Computed values

The (100) surface of SrGa4O7 in C2/c was studied in r2SCAN meta-GGA, where its surface energy equals 1.4 J/m2.
Within r2SCAN+U+rVV10, Sr7Mn4O15 in P21/c is found to have a density of 5.29 g/cm³ and an energy above competing phases of 0 meV/atom.